orthorhombic ordered Ga0.25Al0.75Sb0.5As0.5 [Amm2] | r²SCAN+D3(BJ) | calculated electronic band gap 0.80 eV
tetragonal NaLaTi2O6 [P4/mmm] | GGA-PBEsol | C33 342.0 GPa | C44 84.54 GPa
L12 AuCu3 | PW91 | electronic density of states near the Fermi level (within about 0.2 eV) 0.272 states/eV per atom
ReO3-type MoO3 [Pm-3m], in the ReO3 lattice | GGA-PBEsol (remark: doubtful: two programs disagree under PBEsol) | bulk modulus B 243 GPa